a (100)-oriented Ca2PtO4 surface (Pbam) (d_slab = 8.6 Å) was studied in DFT-HSE06, where its surface energy per unit area equals 1.98 J/m². Within MS2, the (100) surface of rutile CrO2 (P42/mnm) (11.0 Å film) (remark: doubtful: it includes the strain energy of another functional's geometry) is found to have a surface energy per unit area of 1.26 J/m². a (11-20)-oriented Au2In2SnBi surface (R3m) (d_slab = 6.9 Å) was studied in DFT-r2SCAN, where its surface energy per unit area equals 0.55 J/m². Within HSEsol+SOC, a (010)-oriented LuBiO4 surface (C2/c) (d_slab = 10.9 Å) (remark: doubtful: it includes the strain energy of another functional's geometry) is found to have a surface energy per unit area of 1.37 J/m². a (010)-oriented Pt4Pd3 surface (Immm) (d_slab = 3.9 Å) was studied in DFT-PBEsol, where its surface energy per unit area equals 2.10 J/m². a (100)-oriented Pb3S2Se surface (Immm) (d_slab = 8.4 Å) was studied in r2SCAN+SOC (remark: doubtful: it includes the strain energy of another functional's geometry), where its surface energy per unit area equals 0.24 J/m². a (100)-oriented Ta3Mo surface (C2/m) (d_slab = 13.8 Å) was studied in r2SCAN+SOC (remark: doubtful: it includes the strain energy of another functional's geometry), where its surface energy per unit area equals 2.77 J/m². The (110) surface of Zr3Ag5 (P4/mmm) (11.8 Å film) was studied in DFT-PBEsol, where its surface energy per unit area equals 1.43 J/m². Within SOGGA, a (10-10)-oriented Ti2Co3Si surface (P6_3/mmc) (d_slab = 4.1 Å) (remark: doubtful: it includes the strain energy of another functional's geometry) is found to have a surface energy per unit area of 3.03 J/m². Within DFT-r2SCAN, the (001) surface of Ba3CaMg (Cmcm) (12.5 Å film) is found to have a surface energy per unit area of 0.35 J/m². Within MACE-MPA-0+D3(BJ) (machine-learned potential), a (11-20)-oriented CdHg3S2Te2 surface (R3m) (d_slab = 10.9 Å) is found to have a surface energy per unit area of 0.24 J/m². The (100) surface of VPd2NiGe2 (P21/m) (12.4 Å film) was studied in DFT-PBEsol, where its surface energy per unit area equals 1.12 J/m². a (10-10)-oriented Sc6RuP2 surface (P-62m) (d_slab = 12.4 Å) was studied in DFT-r2SCAN, where its surface energy per unit area equals 0.94 J/m². Within DFT-HSE06, a (010)-oriented TaSn2 surface (Fddd) (d_slab = 7.3 Å) (remark: doubtful: it includes the strain energy of another functional's geometry) is found to have a surface energy per unit area of 1.37 J/m². a (010)-oriented Ca2NiWO6 surface (P2_1/c) (d_slab = 11.0 Å) was studied in vdW-DF-cx (remark: doubtful: it includes the strain energy of another functional's geometry), where its surface energy per unit area equals 1.63 J/m². The (100) surface of RbCa2Cl5 (Immm) (6.3 Å film) was studied in BLYP+D3(BJ) (remark: doubtful: it includes the strain energy of another functional's geometry), where its surface energy per unit area equals 0.56 J/m². a (010)-oriented Zr2TiC2 surface (C2/m) (d_slab = 4.7 Å) was studied in DFT-r2SCAN, where its surface energy per unit area equals 1.76 J/m². Within DFT-r2SCAN, a (11-20)-oriented CdGaSbTe surface (R3m) (d_slab = 4.4 Å) is found to have a surface energy per unit area of 0.31 J/m². a (100)-oriented SrNi4P2 surface (Cmmm) (d_slab = 9.7 Å) was studied in WC (remark: doubtful: it includes the strain energy of another functional's geometry), where its surface energy per unit area equals 1.69 J/m². a (100)-oriented Sr2Pd2Bi3 surface (C2/m) (d_slab = 10.6 Å) was studied in DFT-PBEsol, where its surface energy per unit area equals 0.51 J/m². Within MACE-MPA-0 (machine-learned potential), a (100)-oriented PbSbO2I surface (Cmcm) (d_slab = 5.7 Å) is found to have a surface energy per unit area of 0.33 J/m². a (11-20)-oriented CaCu2As2 surface (P-3m1) (d_slab = 8.0 Å) was studied in DFT-HSE06 (remark: doubtful: it includes the strain energy of another functional's geometry), where its surface energy per unit area equals 0.69 J/m². a (100)-oriented CaCo2P2 surface (I4/mmm) (d_slab = 7.6 Å) was studied in r2SCAN+rVV10 (remark: doubtful: it includes the strain energy of another functional's geometry), where its surface energy per unit area equals 1.73 J/m². Within DFT-r2SCAN, a (110)-oriented Rb2MgCdF6 surface (Fm-3m) (d_slab = 9.0 Å) is found to have a surface energy per unit area of 0.93 J/m². Within PET-MAD-S 1.6 (machine-learned potential), a (010)-oriented Sr3Pd2Sn3 surface (C2/m) (d_slab = 11.7 Å) is found to have a surface energy per unit area of 1.04 J/m². Within DFT-HSE06, the (11-20) surface of Sc4Pt3Ga (R-3m) (6.9 Å film) (remark: doubtful: it includes the strain energy of another functional's geometry) is found to have a surface energy per unit area of 1.24 J/m². Within DFT-PBEsol, the (101) surface of Zr4PtAg (P4/mmm) (9.5 Å film) is found to have a surface energy per unit area of 1.99 J/m². a (100)-oriented Co7Cu surface (Imm2) (d_slab = 6.1 Å) was studied in DFT-PBEsol, where its surface energy per unit area equals 2.84 J/m². Within PET-OMAD-S (machine-learned potential), a (100)-oriented TiTa2W2Mo4 surface (C2/m) (d_slab = 19.2 Å) is found to have a surface energy per unit area of 3.26 J/m². Within WC, a (110)-oriented Sc3Rh surface (Pnma) (d_slab = 7.8 Å) (remark: doubtful: it includes the strain energy of another functional's geometry) is found to have a surface energy per unit area of 1.59 J/m². a (110)-oriented PdNi2Zn3 surface (P4/mmm) (d_slab = 3.9 Å) was studied in DFT-PBEsol, where its surface energy per unit area equals 1.71 J/m². a (010)-oriented La2AgSi surface (P2_1/m) (d_slab = 4.4 Å) was studied in r2SCAN+rVV10, where its surface energy per unit area equals 0.97 J/m².